TASK on r2SCAN geometries run on GaAs (F-43m) at a substitutional Be doping level of 6.9×10²⁰ cm⁻³ (Ga-site dopant fraction x = 3.12%), regularly spaced neutral dopants, constrained to the pristine r2SCAN cell, no SO coupling (remark: not checked against measurements) finished: shift of the valence band edge on doping (aligned at the host's cores) = 0.055 eV, spectral weight kept by the valence band edge = 99 %, share of the valence band edge on Be = 0.5 %, shift of the conduction band edge on doping (aligned at the host's cores) = 0.075 eV, spectral weight kept by the conduction band edge = 97 %, share of the conduction band edge on Be = 0.4 %
rev-vdW-DF2 run on Ir(CH3CH(CH2)CH3)F5* + H* → IrF5* + CH3CH(CH3)CH3* on the Al/Ir-terminated IrAl(110) surface (remark: this method puts whole depositions too far uphill; a bond is so stretched that an adsorbate may be little more than its pieces) finished: reaction energy (each species adsorbed separately) = -0.46 eV
scalar-relativistic ωB97M-V run on an isolated pair of neutral He and Tl atoms, lowest electronic state found, relative to the separate atoms (remark: not checked against measurements; lacks spin-orbit coupling, which matters here) finished: interaction energy (2 Å apart) = 0.706 eV, interaction energy (2.2 Å apart) = 0.340 eV, interaction energy (2.4 Å apart) = 0.156 eV, interaction energy (2.6 Å apart) = 0.065 eV, interaction energy (2.8 Å apart) = 0.022 eV
LAK on r2SCAN geometries run on amorphous InGaZnO4 of low density (5.24 g/cm³), O atom (bonded to 3 In; 3.18 Å from the defect) at interstitial H (charge -1; as a hydroxyl; nearest metals In at 2.6 Å, In at 2.6 Å, Ga at 2.7 Å, Ga at 2.8 Å and In at 2.8 Å) (remark: such values missed their lab check; a learned potential made the glass; metals trap two of the electrons, and in HSE06 such forms are almost never as stable as charge +1) finished: quadrupole coupling C_Q of ¹⁷O = 4.65 MHz
r2SCAN+rVV10 run on Pca2₁ HfO2:N (6.25% anion-site substitution, 3.12% of O sites vacant for charge compensation), homogeneous switching via polar/spacer layer exchange, stress-free Hf32O58N4 cell finished: mean travel of the anions relative to the cations = 0.499 Å, effective charge of an anion over its travel = -2.01 e
optB88-vdW//rev-vdW-DF2 run on RuH2(PF3)3* dissociation to RuH(PF3)3* + H* at the (0001) surface of ruthenium (remark: this method puts whole depositions too far uphill) finished: reaction energy (each species adsorbed separately) = -0.19 eV
transition-state theory on r2SCAN+rVV10 run on clean tungsten (110) surface, bis(acetylacetonato)dioxomolybdenum adsorbed, in-plane cell area 1.48 nm² (remark: the adsorbed molecule has a nearly broken bond) finished: Arrhenius activation energy of molecular desorption (250 °C) = 6.33 eV, log10 of the prefactor of molecular desorption in s⁻¹ (250 °C) = 21.8, log10 of the rate constant of molecular desorption in s⁻¹ (150 °C) = -53.7, log10 of the rate constant of molecular desorption in s⁻¹ (250 °C) = -39.2, log10 of the rate constant of molecular desorption in s⁻¹ (350 °C) = -29.4, log10 of the rate constant of molecular desorption in s⁻¹ (450 °C) = -22.4
r2SCAN-D4/SMD//B3LYP-D4 run on aqueous cleavage of the B-O bond of [B(OH)3-OSiH3]⁻ (a cluster model of borosilicate glass) by H3PO4, reactants plus 3 explicit H2O, etchant conc. 1 M, dissociative mechanism (remark: this method missed its lab check) finished: Gibbs energy barrier at 25 °C (largest rise from the reactants or any minimum reached first) = 39.1 kJ/mol, log10 of the Eyring rate per bond in s⁻¹ (25 °C, 1 mol/L of etchant) = 5.9